First-principles data

| Compound | Symmetry | System | Theory | Remark | Result |
|---|---|---|---|---|---|
| Cu₂ZnSiSeS₃ | P1, #1 | - | HSE06 hybrid DFT | - | average volume per atom 19.1 Å3/atom |
| delta′-NbN | P63/mmc | (10-10) surface | r2SCAN meta-GGA | - | surface energy per unit area 2.47 J m-2 |
| CaLa2CoO6 | R-3 | temperature: 300 | Boltzmann equation in PET-OMat, on a structure that the potential relaxed and DFT didn't | without scattering by spins | κ_lat along the b axis at 300 K from the phonon Boltzmann equation with a machine-learned potential 2.22 W/(m K); c-axis lattice thermal conductivity at 300 K from the Boltzmann transport equation with a machine-learned potential 1.84 W/(m K) |
| ZnBe₃Te₄ | P4̄3m, #215 | (110) facet | r2SCAN meta-GGA | - | surface energy per unit area 0.39 J m-2 |
| CaIr₂GaSi | I4mm, #107 | - | r2SCAN meta-GGA | - | modulus of rigidity (G) 73 GPa; Young's modulus (Y) 186 GPa |
| Nb₂RuB₂ | P4/mnc, #128 | - | r2SCAN meta-GGA | - | average volume per atom 11.9 Å3/atom |
| Pt₂PdSi | Cmcm, #63 | - | r2SCAN meta-GGA | - | average volume per atom 14.8 Å3/atom |
| Li3Pd4Sb | I4/mmm | (101) surface | r2SCAN meta-GGA | - | surface energy per unit area 1.07 J m-2 |